compound, space group, system, theory, remark, E_sol(Ni) vs. bulk Ni [eV]
Ti, P63/mmc, interstitial Ni, optB86b-vdW on r2SCAN geometries, not checked against measurements, 1.11